At the r²SCAN level, CsPdBr3 (No. 12) (+1.5% biaxial strain in the (100) plane) shows a longest Br–neighbour distance in the first coordination sphere of 2.468 Å and a relative change in the (100) interplanar spacing of -1.572 %.
According to r²SCAN, Rb2ZrCl2Br4 (No. 12) (+2% uniaxial strain along [010]) has a longest Br–neighbour distance in the first coordination sphere of 2.650 Å and an average Poisson strain of -0.459 %.
According to HSE, BaHBrCl (No. 6) (at 1 GPa) has a longest Br–neighbour distance in the first coordination sphere of 3.811 Å and a volume strain εV of -3.328 %.
At the r2SCAN+rVV10 level, GeClBr (C2/m) (at 2 GPa) shows a longest Br–neighbour distance in the first coordination sphere of 3.179 Å and a volume strain εV of -10.51 %.
According to HSE, Fr2Mn2BrCl5 (Amm2) (+1.6% uniaxial strain along [100]) (remark: not the ground state) has a longest Br–neighbour distance in the first coordination sphere of 2.727 Å.
According to r²SCAN, Cd3PBrI2 (No. 6) (-1.5% uniaxial strain along [010]) has a longest Br–neighbour distance in the first coordination sphere of 2.854 Å and an average Poisson strain of 0.508 %.
At the r²SCAN level, Li3Tl2Br5 (No. 12) (+1% biaxial strain in the (001) plane) shows a longest Br–neighbour distance in the first coordination sphere of 2.871 Å and a relative change in the (001) interplanar spacing of -0.859 %.
At the r²SCAN level, CsKBe2Br6 (No. 8) (+0.75% biaxial strain in the (100) plane) shows a longest Br–neighbour distance in the first coordination sphere of 2.299 Å and a relative change in the (100) interplanar spacing of -0.419 %.
According to r²SCAN, Ag2SnPbBr6 (Cm) (+2% biaxial strain in the (001) plane) has a longest Br–neighbour distance in the first coordination sphere of 3.475 Å and a relative change in the (001) interplanar spacing of -2.100 %.
According to rVV10, SnBrI3 (No. 4) (at 2 GPa) has a longest Br–neighbour distance in the first coordination sphere of 2.518 Å and a volume strain εV of -12.72 %.
At the r²SCAN level, ordered Rb0.5Li0.5Br (No. 71) (-1.5% uniaxial strain along [100]) shows a longest Br–neighbour distance in the first coordination sphere of 2.557 Å and an average Poisson strain of 0.401 %.
According to HSE06+D3, Br2ICl (No. 12) (-3% biaxial strain in the (001) plane) has a longest Br–neighbour distance in the first coordination sphere of 2.703 Å and a relative change in the (001) interplanar spacing of 3.023 %.
According to r²SCAN, Ba2N2Br (No. 15) (-0.8% uniaxial strain along [100]) has a longest Br–neighbour distance in the first coordination sphere of 3.442 Å and an average Poisson strain of 0.277 %.
According to r2SCAN+D3(BJ), TaNbO2Br4I2 (No. 8) (-0.8% uniaxial strain along [001]) has a longest Br–neighbour distance in the first coordination sphere of 2.444 Å and an average Poisson strain of 0.218 %.
According to HSE06+D3, GaBrI2 (No. 2) (at 2 GPa) has a longest Br–neighbour distance in the first coordination sphere of 2.284 Å and a volume strain εV of -19.52 %.
At the r2SCAN+D3(BJ) level, SbI3Br2Cl6 (No. 2) (at 1.5 GPa) shows a longest Br–neighbour distance in the first coordination sphere of 2.498 Å and a volume strain εV of -10.92 %.